DFT results

compound & system & theory & remark & mean cation Bader charge in cation layer 1 (counted from the polarization's positive face) [e] & mean cation Bader charge in cation layer 2 (counted from the polarization's positive face) [e] & mean cation Bader charge in cation layer 3 (counted from the polarization's positive face) [e] & mean cation Bader charge in cation layer 4 (counted from the polarization's positive face) [e] & mean cation Bader charge in cation layer 5 (counted from the polarization's positive face) [e] & mean cation Bader charge in cation layer 6 (counted from the polarization's positive face) [e] \\
\hline
Pca2_1 Hf$_{0.5}$Zr$_{0.5}$O$_2$ (011) slab in vacuum (8 cation layers) & polarization along the c axis, alternating Hf/Zr layers, bare surfaces & r2SCAN+rVV10 & not checked against measurements; it may have no barrier to the lower form; only metastable & 2.58 & 2.66 & 2.66 & 2.66 & 2.66 & 2.67 \\